DFT results

Crystal	Case	Method	Remark	Work function of the uncoated surface [eV]
pristine Cu(111)	ordered monolayer of the thiol C8H18S (R-SH → RS* + ½ H2, R = octyl), coverage 3.64 molecules nm⁻², 1 per surface cell	r²SCAN+rVV10 on rev-vdW-DF2 geometries	not checked against measurements	4.95
pristine Au(111)	ordered monolayer of the thiol C12H10S (R-SH → RS* + ½ H2, R = biphenyl-4-yl), coverage 4.58 molecules nm⁻², 2 per surface cell	BEEF-vdW on rev-vdW-DF2 geometries	not checked against measurements; without the herringbone reconstruction	5.37
pristine Ru(0001)	ordered monolayer of the alcohol C4H10O (R-OH → RO* + ½ H2, R = butyl), coverage 5.29 molecules nm⁻², 1 per surface cell	optB88-vdW on rev-vdW-DF2 geometries	not checked against measurements; noisy by about 0.05 eV	5.32
pristine Mo(110)	ordered monolayer of the phosphonic acid C4H11O3P (R-PO(OH)2 → RPO3* + H2, R = butyl), coverage 4.77 molecules nm⁻², 1 per surface cell	optB88-vdW on rev-vdW-DF2 geometries	not checked against measurements; noisy by about 0.05 eV	4.84
uncoated TiN(100) substrate	ordered monolayer of the thiol C11H24S (R-SH → RS* + ½ H2, R = undecyl), coverage 4.48 molecules nm⁻², 2 per surface cell	optB88-vdW on rev-vdW-DF2 geometries	not checked against measurements; noisy by about 0.05 eV	3.18
pristine W(110)	ordered monolayer of the thiol C12H26S (R-SH → RS* + ½ H2, R = dodecyl), coverage 4.72 molecules nm⁻², 1 per surface cell	optB88-vdW on rev-vdW-DF2 geometries	not checked against measurements; noisy by about 0.05 eV	5.07
pristine Ag(111)	ordered monolayer of the thiol C12H10S (R-SH → RS* + ½ H2, R = biphenyl-4-yl), coverage 3.47 molecules nm⁻², 1 per surface cell	r²SCAN+rVV10 on rev-vdW-DF2 geometries	not checked against measurements	4.51
pristine Ta(110)	ordered monolayer of the carboxylic acid C5H10O2 (R-COOH → RCOO* + ½ H2, R = butyl), coverage 5.21 molecules nm⁻², 2 per surface cell	rev-vdW-DF2	not checked against measurements	5.02